DFT results

Q: What does optB86b-vdW on r²SCAN geometries give for Fe interstitial migration in tetragonal AlTiN2 in No. 141 (chemically ordered alloy) (remark: not checked against measurements)?
A: The activation energy for migration in the [100] direction is 0.89 eV, the barrier to long-range 3D migration is 1.06 eV and the highest saddle-point energy along the Fe diffusion path relative to bulk Fe is 7.43 eV.

Q: What does r²SCAN+rVV10//rev-vdW-DF2 give for the reaction Ir(CH2CHCH2)(CO)3* → Ir(CH2CHCH2)(CO)2* + CO* on Ir(211) precovered with 7.7 NH per nm² (1.82 nm² cell) (remark: the same calculation in rev-vdW-DF2 missed its lab check on clean surfaces' barriers; an adsorbed state may be short-lived; it may split as it lands)?
A: The Ea from the adsorbed reactant is 0.01 eV.

Task: estimate the RPBE//rev-vdW-DF2 result for the reaction Al(CH3CH(CH2)CH3)2(Me-amd)* → Al(CH3CH(CH2)CH3)2* + Me-amd* on Al/Cu-terminated η2-CuAl(001) (axes b < c < a) (Me-amd: N,N'-dimethylacetamidinate) (remark: no saddle, as the path falls straight to the products; the reactant is unbound in this method, so this means little; the top lies below the separated reactants or products).
Answer: maximum energy along the proposed reaction path, relative to the adsorbed reactant -0.10 eV

Q: What does rev-vdW-DF2 give for the reaction BH2OC(CH3)(CHC(CH3)(O))* → acac* + BH2* on Ru(10-11) (acac: acetylacetonate) (remark: this method missed its lab check; a lower, chelated state may have been missed)?
A: The Ea from the adsorbed reactant is 0.78 eV.